DFT results

When Ti4In (Immm) is calculated with BLYP, the density of states N(E) averaged over approximately E_F ± 0.4 eV is 1.359 states/eV per atom. We ran rSCAN on Al1 Ti3 (Pmmn) and found that its density of states N(E) averaged over approximately E_F ± 0.4 eV is 0.943 states/eV per atom. When MoWPt4 (Pmmm) (1 + 1 superlattice) is calculated with revTPSS, the density of states N(E) averaged over approximately E_F ± 0.4 eV is 0.559 states/eV per atom. When Au1 Cu1 Ga2 La1 (I-4m2) is calculated with WC, the density of states N(E) averaged over approximately E_F ± 0.4 eV is 0.591 states/eV per atom. We ran PBEsol on Al1 Ga1 V1 Zn1 (I-4m2) (periodic 1/1 multilayer) and found that its density of states N(E) averaged over approximately E_F ± 0.4 eV is 0.596 states/eV per atom. When Ag2 Au1 In1 (P3m1) is calculated with TPSS, the density of states N(E) averaged over approximately E_F ± 0.4 eV is 0.246 states/eV per atom. When ordered Hf0.25Ti0.25Zr0.5TaGe (P4mm) (periodic 1/1 multilayer) is calculated with PBEsol, the density of states N(E) averaged over approximately E_F ± 0.4 eV is 0.529 states/eV per atom. When Sr4Pt2AuZn (P-6m2) is calculated with HSE06, the density of states N(E) averaged over approximately E_F ± 0.4 eV is 0.481 states/eV per atom.